Calculated properties

According to HSE06 with spin–orbit coupling, negative charge carriers (e⁻) in Cd$_{2}$GeP$_{4}$ (space group Pnma) has a peak thermoelectric power factor per relaxation time at 300 K of 13 ×10¹⁰ W/(m K² s), a peak thermoelectric power factor per relaxation time at 600 K of 28 ×10¹⁰ W/(m K² s) and a peak thermoelectric power factor per relaxation time at 900 K of 41 ×10¹⁰ W/(m K² s).
According to r2SCAN with spin–orbit coupling, holes in BaAsS$_{3}$ (space group P2$_{1}$/c) has an absolute Seebeck coefficient S(T = 600 K) at doping level N = 1e+18 cm⁻³ of 751 μV K⁻¹, an absolute Seebeck coefficient S(T = 600 K) at doping level N = 1e+19 cm⁻³ of 553 μV K⁻¹, an absolute Seebeck coefficient S(T = 600 K) at doping level N = 1e+20 cm⁻³ of 354 μV K⁻¹ and an absolute Seebeck coefficient S(T = 600 K) at doping level N = 1e+21 cm⁻³ of 156 μV K⁻¹.
According to r2SCAN+rVV10 and r2SCAN, BaAgAuGeSe4 (space group C2) has a frequency of the strongest IR mode of 259 cm^-1, an intensity of the strongest infrared line of 193 km/mol, a total integrated IR intensity of 1010 km/mol and a highest polar LO phonon frequency of 292 cm^-1.
At the r2SCAN meta-GGA level, Rb$_{4}$AuICl$_{2}$ (space group P2/m) shows a Fröhlich α for holes of 8.5 and a dimensionless Fröhlich coupling strength for conduction electrons of 4.2.
At the r2SCAN+U level, Li$_{2}$NiO$_{2}$ (space group Immm) shows an rms displacement of O along the a axis at 298 K of 0.065 Å, an rms displacement of O along the b axis at 298 K of 0.090 Å and an O c-axis RMS displacement at 298 K of 0.069 Å.
At the r2SCAN and HSE06 level, Tl-1212 TlBa2PrCu2O7 (remark: has imaginary modes) shows an optical dielectric constant of 5.03, a n of 2.24, a birefringence δ of 0.079, a reflectance R (hν < E$_{g}$) of 0.147, an electronic polarizability of 26.3 Å³ per formula unit and a highest polar LO phonon frequency of 606 cm^-1.
At the r2SCAN meta-GGA level, BaLa2WO7 (space group P21/c) (at 300 K) shows a median free path of the heat carriers of 32 nm, a median group velocity of heat-carrying phonons of 2.4 km s⁻¹ and a median relaxation time of heat-carrying phonons of 12 ps.
At the r2SCAN meta-GGA level, MgPt5As (space group P4/mmm) shows a mean linear CTE at 300 K of 9.8 ppm/K, a mean coefficient of linear thermal expansion from 300 to 1000 K of 10.2 ppm/K, an α$_{L}$ (full QHA, 300 K) of 10.5 ppm/K, a mode-averaged Grüneisen parameter ⟨γ⟩ at T = 300 K of 2.33, an isochoric temperature derivative of pressure at 300 K of 5.8 MPa/K and a zero-point lattice expansion ΔV/V of 0.32 % of volume.